Computed values

crystal & system & theory & remark & result \\
\hline
gas-phase silylation reaction AlCl₃ + Si₂H₆ → Al(SiH₃)Cl₂ + SiH₃Cl & - & ωB97M-V//ωB97X-D3(BJ) & not checked against measurements & reaction enthalpy ΔHr (298 K) 51.9 kJ/mol; ΔrG(100 °C, 1 bar) 43.9 kJ/mol; ΔrG(200 °C, 1 bar) 42.4 kJ/mol; ΔrG(300 °C, 1 bar) 41.0 kJ/mol; ΔrG(400 °C, 1 bar) 39.7 kJ/mol \\
In-Zn-O in the amorphous phase (In:Zn at. ratio 2:1) & Zn atom (bonded to 4 O; 2.74 Å from the defect) at interstitial H (charge -1; as H on metal; nearest metals Zn at 1.7 Å, In at 2.0 Å, Zn at 2.7 Å, In at 2.8 Å and In at 3.2 Å) & r2SCAN & such values missed their lab check; a learned potential made the glass; usually not the lowest form at this charge & C_Q (e²qQ/h) of ⁶⁷Zn 32.7 MHz; quadrupole asymmetry parameter η 0.56 \\